## W4Mo2Ir3Ag3 (Pm)
DFT (r2SCAN) results
DOS near EF (about ±0.4 eV): 0.616 states/eV per atom

## Ge4H, sheet, with Br for the outermost H
DFT (PBE) results
remark: doubtful: the gap is so narrow that the bands may be crossed or inverted
theoretical energy band gap: 0.12 eV

## monoclinic YSc4N5 (100) (C2/m), 4.7 Å film
DFT (PBE) results
surface energy: 3.04 J m-2

## trigonal Mg3P2 (11-20) (P-3m1), 10.3 Å film
PBEsol+D3 results
VBM depth below vacuum: 4.25 eV

## trigonal MgHgSeTe (P3m1), V_Se⁰, 36-atom cell, from the pure elements
DFT (PBEsol) results
defect formation energy: 2.33 eV

## trigonal AgAlS2 (11-20) (P3m1), 15.7 Å film
PBE+D3 results
remark: doubtful: it includes the strain energy of another functional's geometry
surface energy: 0.59 J m-2

## trigonal Ge3Si (P3m1)
DFT (PBE) results
ΔHf: 0.04 eV/atom

## rhombohedral CsAsF6 (11-20) (R-3), 11.1 Å film
DFT (r2SCAN) results
VBM depth below vacuum: 9.71 eV

## tetragonal Si3GeSn2 (I-4m2)
DFT (PBEsol) results
mean atomic volume: 25.0 Å³/atom

## monoclinic NaAgO2 (100) (C2/m), 11.2 Å film
PBEsol+D3(BJ) results
theoretical energy band gap: 0.55 eV

## monoclinic Cd3HgZnTe5 (010) (Cm), 4.5 Å film
PBE+D3(BJ) results
electron affinity χ: 3.28 eV

## Al2TaNbO8 (P2)
MACE-MPA-0 (machine-learned potential) results
ΔHf: -3.00 eV/atom